{"compound": "CeNi2Si2", "space_group": "I4/mmm", "system": "neutral Ce-on-Ni antisite, 25-atom cell, from the pure elements", "method": "r²SCAN+rVV10", "defect formation enthalpy ΔHf [eV]": 3.21}
{"compound": "SrCa2WN4", "space_group": "Pmn21, No. 31", "system": "neutral vacancy on the Sr sublattice (V_Sr), 32-atom simulation cell, with respect to the elemental phases", "method": "DFT-PBEsol", "defect formation enthalpy ΔHf [eV]": 6.14}
{"compound": "TaNb5P6", "space_group": "C2, No. 5", "system": "neutral H interstitial (H_i), 36-atom simulation cell, with respect to the elemental phases", "method": "SOGGA", "remark": "doubtful: it includes the strain energy of another functional's geometry", "defect formation enthalpy ΔHf [eV]": -0.42}
{"compound": "ScCu8Sn3", "space_group": "P3m1, No. 156", "system": "neutral Sn-on-Cu antisite defect (Sn_Cu) (site 2 of 4), 36-atom simulation cell, with respect to the elemental phases", "method": "PET-OMat-S (machine-learned potential)", "defect formation enthalpy ΔHf [eV]": 0.77}
{"compound": "W2Mo2S5Te3", "space_group": "P3m1, No. 156", "system": "neutral O interstitial (O_i), 48-atom simulation cell, with respect to the elemental phases", "method": "DFT (LDA)", "remark": "doubtful: it includes the strain energy of another functional's geometry", "defect formation enthalpy ΔHf [eV]": -1.78}
{"compound": "IrPt3Ge4", "space_group": "Pm", "system": "neutral Ge vacancy (next to 2 Ge, 1 Ir and 5 Pt), 32-atom cell, from the pure elements", "method": "hybrid DFT (HSE06)", "remark": "doubtful: it includes the strain energy of another functional's geometry", "defect formation enthalpy ΔHf [eV]": 1.85}
{"compound": "Cd5Hg3Se6Te2", "space_group": "P1, No. 1", "system": "neutral vacancy on the Se sublattice (V_Se) (site 3 of 6), 32-atom simulation cell, with respect to the elemental phases", "method": "SevenNet-0 (machine-learned potential)", "defect formation enthalpy ΔHf [eV]": 2.63}
{"compound": "InGa6P5As2", "space_group": "R3m, No. 160", "system": "neutral vacancy on the Ga sublattice (V_Ga) (site 3 of 6), 42-atom simulation cell, with respect to the elemental phases", "method": "r²SCAN+D3(BJ)-ATM", "remark": "doubtful", "defect formation enthalpy ΔHf [eV]": 2.25}
{"compound": "AlPS4 (aluminum thiophosphate)", "space_group": "C2/m, No. 12", "system": "neutral native P interstitial (P_i), 48-atom simulation cell, with respect to the elemental phases", "method": "r²SCAN+rVV10", "defect formation enthalpy ΔHf [eV]": 2.46}
{"compound": "AgH2SO5", "space_group": "P-1, No. 2", "system": "neutral vacancy on the H sublattice (V_H) (site 1 of 2), 36-atom simulation cell, with respect to the elemental phases", "method": "PET-OMat-S (machine-learned potential)", "defect formation enthalpy ΔHf [eV]": 2.42}
{"compound": "TlCr5S8", "space_group": "C2/m, No. 12", "system": "neutral vacancy on the Cr sublattice (V_Cr) (site 1 of 3), 28-atom simulation cell, with respect to the elemental phases", "method": "DFT (r2SCAN)", "remark": "not the ground state", "defect formation enthalpy ΔHf [eV]": 4.55}
{"compound": "Hg2Sb2O7 (mercury pyroantimonate)", "space_group": "Fd-3m, No. 227", "system": "neutral vacancy on the Sb sublattice (V_Sb), 44-atom simulation cell, with respect to the elemental phases", "method": "DFT (LDA)", "remark": "doubtful: it includes the strain energy of another functional's geometry", "defect formation enthalpy ΔHf [eV]": 11.47}
{"compound": "In4N3As", "space_group": "P3m1", "system": "neutral In vacancy (site 2 of 4), 32-atom cell, from the pure elements", "method": "MS-B86bl", "remark": "doubtful", "defect formation enthalpy ΔHf [eV]": 3.00}
{"compound": "Pt3SeTe5", "space_group": "P31m", "system": "neutral Te vacancy (site 2 of 2), 27-atom cell, from the pure elements", "method": "SOGGA", "remark": "doubtful: it relaxed to a cell whose proportions differ from the given one's by over 8%", "defect formation enthalpy ΔHf [eV]": 2.18}
{"compound": "ZrTa3Ir4Si4", "space_group": "Pm", "system": "neutral Ir vacancy (site 3 of 4), 24-atom cell, from the pure elements", "method": "DFT (LDA)", "remark": "doubtful: it includes the strain energy of another functional's geometry", "defect formation enthalpy ΔHf [eV]": 3.03}
{"compound": "Ag3CuIn8", "space_group": "P422, No. 89", "system": "neutral vacancy on the In sublattice (V_In), 24-atom simulation cell, with respect to the elemental phases", "method": "hybrid DFT (HSE06)", "remark": "doubtful: it includes the strain energy of another functional's geometry", "defect formation enthalpy ΔHf [eV]": 0.76}
{"compound": "Ti2Pt9Zn", "space_group": "P4/mmm, No. 123", "system": "neutral vacancy on the Pt sublattice (V_Pt) (site 2 of 4), 24-atom simulation cell, with respect to the elemental phases", "method": "r²SCAN+D3(BJ)-ATM", "defect formation enthalpy ΔHf [eV]": 2.08}
{"compound": "Cu6TaVTe8", "space_group": "P-4m2, No. 115", "system": "neutral vacancy on the Te sublattice (v_Te) (next to 3 Cu and 1 Ta), 32-atom simulation cell, with respect to the elemental phases", "method": "r²SCAN+D3(BJ)-ATM", "defect formation enthalpy ΔHf [eV]": 3.85}
{"compound": "Pd5AuCu2", "space_group": "I4/mmm, No. 139", "system": "neutral C interstitial (C_i), 32-atom simulation cell, with respect to the elemental phases", "method": "hybrid DFT (HSE06)", "remark": "doubtful: it includes the strain energy of another functional's geometry", "defect formation enthalpy ΔHf [eV]": 0.80}
{"compound": "Y2Zn2In", "space_group": "P4/mbm, No. 127", "system": "neutral In-on-Y antisite defect (In_Y), 30-atom simulation cell, with respect to the elemental phases", "method": "hybrid DFT (HSE06)", "remark": "doubtful: it includes the strain energy of another functional's geometry", "defect formation enthalpy ΔHf [eV]": 1.10}
{"compound": "In7P6Sb", "space_group": "P1, No. 1", "system": "neutral vacancy on the P sublattice (V_P) (site 1 of 6), 28-atom simulation cell, with respect to the elemental phases", "method": "hybrid DFT (HSE06)", "remark": "doubtful: it includes the strain energy of another functional's geometry", "defect formation enthalpy ΔHf [eV]": 3.11}
{"compound": "Al5As2Sb3", "space_group": "R3m, No. 160", "system": "neutral vacancy on the Al sublattice (V_Al) (site 1 of 5), 40-atom simulation cell, with respect to the elemental phases", "method": "AM05", "remark": "doubtful: it includes the strain energy of another functional's geometry", "defect formation enthalpy ΔHf [eV]": 2.09}
{"compound": "Fr2NiCl6", "space_group": "Fm-3m, No. 225", "system": "neutral Cl-on-Ni antisite defect (Cl_Ni), 36-atom simulation cell, with respect to the elemental phases", "method": "DFT (r2SCAN)", "defect formation enthalpy ΔHf [eV]": 5.71}
{"compound": "Pd7InBi2Te2", "space_group": "I4/mmm, No. 139", "system": "neutral vacancy on the Pd sublattice (V_Pd) (10-fold site), 24-atom simulation cell, with respect to the elemental phases", "method": "DFT (LDA)", "remark": "doubtful: it includes the strain energy of another functional's geometry", "defect formation enthalpy ΔHf [eV]": 1.27}
{"compound": "CaPtPdAl2", "space_group": "P4/nmm, No. 129", "system": "neutral Pt-on-Al antisite defect (Pt_Al) (4-fold site), 30-atom simulation cell, with respect to the elemental phases", "method": "hybrid DFT (HSE06)", "remark": "doubtful: it includes the strain energy of another functional's geometry", "defect formation enthalpy ΔHf [eV]": 0.83}
{"compound": "GaAl6P6As", "space_group": "R3m, No. 160", "system": "neutral As-on-P antisite defect (As_P) (site 6 of 6), 42-atom simulation cell, with respect to the elemental phases", "method": "r²SCAN+D4", "remark": "doubtful: it includes the strain energy of another functional's geometry", "defect formation enthalpy ΔHf [eV]": 0.25}
{"compound": "GaAl5Sb6", "space_group": "Pmm2, No. 25", "system": "neutral Al-on-Ga antisite defect (Al_Ga), 48-atom simulation cell, with respect to the elemental phases", "method": "DFT (LDA)", "remark": "doubtful: it includes the strain energy of another functional's geometry", "defect formation enthalpy ΔHf [eV]": -0.07}
{"compound": "Ba2AuO2Cl", "space_group": "R-3m, No. 166", "system": "neutral vacancy on the Ba sublattice (V_Ba), 42-atom simulation cell, with respect to the elemental phases", "method": "mBEEF", "remark": "doubtful: it includes the strain energy of another functional's geometry", "defect formation enthalpy ΔHf [eV]": 7.52}
{"compound": "Zr6IrTe2", "space_group": "P31m, No. 157", "system": "neutral Ir-on-Te antisite defect (Ir_Te), 27-atom simulation cell, with respect to the elemental phases", "method": "DFT (r2SCAN)", "defect formation enthalpy ΔHf [eV]": 0.99}
{"compound": "MgZnGa4O8", "space_group": "R3m, No. 160", "system": "neutral vacancy on the Ga sublattice (V_Ga) (6-fold site), 56-atom simulation cell, with respect to the elemental phases", "method": "DFT (r2SCAN)", "defect formation enthalpy ΔHf [eV]": 9.42}
{"compound": "In6GaN7", "space_group": "R-3, No. 148", "system": "neutral H interstitial (H_i), 28-atom simulation cell, with respect to the elemental phases", "method": "DFT (LDA)", "remark": "doubtful: it includes the strain energy of another functional's geometry", "defect formation enthalpy ΔHf [eV]": 0.26}
{"compound": "Mg2TaPd9", "space_group": "P4/mmm", "system": "neutral Pd vacancy (site 1 of 4), 24-atom cell, from the pure elements", "method": "DFT-PBEsol", "defect formation enthalpy ΔHf [eV]": 2.12}